formula	space group	functional	atomic volume [Å³/atom]
SrAuSi2P3	P21/m	optB88-vdW	22.6